Calculated properties

DFT-LDA run on Sc2S2Se (Immm, #71), +2% uniaxial strain along [001], other dimensions held finished: energy relative to the unstrained cell = 1.898 meV/atom, uniaxial stress, positive in tension = 1.547 GPa